Computed values

Q: What does r²SCAN give for a N-on-Sb substitution (N_Sb) in B3 aluminum antimonide (charge -1, 1 unpaired electron)?
A: The separation between the nitrogen atom and each of its 4 nearest aluminum atoms is 2.02 Å and the N–Al bond-stretching force constant (4 nearest Al neighbours) is 3.9 eV/Å².

Q: What does r2SCAN+rVV10 give for a single Na adatom on 1L h-BN (remark: this method missed its lab check on metal adatoms)?
A: The E_ads (vs. isolated atom, negative = bound) is -0.135 eV.

Q: What does harmonic transition-state theory on r2SCAN+rVV10//rev-vdW-DF2 give for the reaction Co(acac)3* → Co(CH3C(O)CHC(CH2)O)(acac)2* + H* on Si-terminated CoSi2(111) precovered with 4.0 CH3 per nm² (1.49 nm² cell, acac: acetylacetonate) (remark: the same calculation in rev-vdW-DF2 missed its lab check on clean surfaces' barriers; may be too fast, as any rise to the separated fragments isn't counted)?
A: The base-10 logarithm of the forward reaction rate constant in s⁻¹ at 200 °C is 3.2, the base-10 logarithm of the forward reaction rate constant in s⁻¹ at 300 °C is 4.8, the base-10 logarithm of the forward reaction rate constant in s⁻¹ at 400 °C is 5.9 and the log10 of the reactive uptake coefficient at 300 °C, excluding site blocking by the layer is -7.6.

Q: What does r2SCAN+rVV10 give for a tetragonal PbZr0.5Ti0.5O3(001) thin film (space group P4mm) with palladium (001) top and bottom electrodes shorted together (17 cation planes thick, ending in PbO, ordered alloy, fcc Pd strained to fit the film, single domain) (remark: not checked against measurements; an interface reacted)?
A: The bulk-normalized out-of-plane polarization at the film's midplane is 103 %.

Task: estimate the rev-vdW-DF2 on r2SCAN+rVV10 geometries result for the reaction Ge-Ge + HF → Ge-F + H-Ge of one molecule with one Ge-Ge bond in non-crystalline GeSe (at one 2.59 Å bond picked for a low transition state, with the attacked Ge bonded to 2 Se and 1 Ge, and the leaving Ge to 3 Se and 1 Ge at angles of 107°, 116° and 122° to the bond) (remark: barely checked against measurements; a learned potential made the glass; probably about 0.2 eV too low, to judge by coupled cluster on molecules).
Answer: E(TS) − E(free molecule) − E(empty glass) 0.41 eV and activation energy relative to the molecule's lowest-energy state next to the bond 0.50 eV

Q: What does ωB97M-V//ωB97X-D3(BJ) give for an intermediate of the gas-phase ligand exchange Mo(CH2CHCH2)4 + AlCl3 → Mo(CH2CHCH2)3Cl + Al(CH2CHCH2)Cl2 (singlet, with both the old and the new bonds) (remark: not checked against measurements)?
A: The relative enthalpy at 298 K (vs. separated reactants) is -38.3 kJ mol⁻¹.

Q: What does r2SCAN with a full core hole give for an O atom (of a hydroxyl; neighbours Ga at 1.88 Å (which has 4 O), Ga at 1.92 Å (5 O); H at 0.981 Å; 0.98 Å from the defect) at interstitial H (charge +1; as a hydroxyl; nearest metals Ga at 2.4 Å, Ga at 2.6 Å, Ga at 2.8 Å, In at 3.1 Å and Zn at 3.1 Å) in amorphous In-Ga-Zn oxide (In:Ga:Zn = 2:1:1) (remark: such values missed their lab check; a learned potential made the glass)?
A: The defect-induced shift of the same atom's O K-edge onset is 1.93 eV and the E_centroid(with defect) − E_centroid(without defect) for the same atom's O K-edge absorption is 1.14 eV.

Task: estimate the PBEsol ΔSCF on r2SCAN+rVV10 geometries result for a surface Si atom (bonded to 4 Ni and Si, and to N of the adsorbate; level with the adsorbate-free surface's top heavy atom) beside intact adsorbed MeNH2 on pristine (010) facet of Pnma NiSi (smallest lattice constant b) (coverage 0.89 per nm²) (remark: its lab check passed, but had no case like this; the thin slab distorts; the surface is metastable, as it has a lower form).
Answer: Si 2p3/2 core-level binding energy relative to EF (calibrated against one experimental peak) 99.99 eV and EB(Si 2p3/2) − EB(substrate Si 2p3/2) 0.23 eV

Q: What does r2SCAN ΔSCF on r2SCAN+rVV10 geometries give for a C atom (in C9H17N2Zr; bonded to 3 H and N; one of 4 alike) of the adsorbed product of the step O-H* + ZrCp(NMe2)3 → O-Zr(C5H5)(NMe2)2* + HNMe2 on hydroxylated monoclinic HfO2(-111), with 2.3 terminal OH and 2.3 bridging OH per nm² (coverage 0.76 per nm²) (remark: its lab check passed, but had no case like this; the product may have lower forms)?
A: The C 1s binding energy (referenced to the vacuum level of the adsorbate-free surface, calibrated to one measured line) is 290.24 eV.

Task: estimate the G0W0@ωB97X-D3(BJ)//ωB97X-D3(BJ) result for gaseous Nb(NEt2) (name: (diethylamido)niobium) (remark: not checked against measurements).
Answer: binding energy of occupied level 13 counted down from the HOMO, degenerate levels counted once 20.5 eV, binding energy of occupied level 14 counted down from the HOMO, degenerate levels counted once 22.7 eV, binding energy of occupied level 15 counted down from the HOMO, degenerate levels counted once 24.3 eV, binding energy of occupied level 16 counted down from the HOMO, degenerate levels counted once 27.1 eV, binding energy of occupied level 17 counted down from the HOMO, degenerate levels counted once 37.0 eV and binding energy of occupied level 18 counted down from the HOMO, degenerate levels counted once 38.2 eV

Task: estimate the optB88-vdW//rev-vdW-DF2 result for the reaction Al(EtCp)* → Al* + (EtCp)* on Al/Ru-terminated RuAl(110) (remark: this method puts whole depositions too far uphill).
Answer: reaction energy for separately adsorbed reactants and products -0.12 eV

Task: estimate the harmonic transition-state theory on optB88-vdW//rev-vdW-DF2 result for the reaction Ni(iPr-dad)* → Ni* + iPr-dad* on Al-terminated Ni2Al3(10-11) (iPr-dad: 1,4-diisopropyl-1,4-diazabutadiene) (remark: the same calculation in rev-vdW-DF2 missed its lab check on barriers; the barrier may be far too high, as the top wasn't joined to the reactant; no saddle, as the path falls straight to the products).
Answer: base-10 logarithm of the forward reaction rate constant in s⁻¹ at 200 °C 8.1, base-10 logarithm of the forward reaction rate constant in s⁻¹ at 300 °C 8.9 and base-10 logarithm of the forward reaction rate constant in s⁻¹ at 400 °C 9.6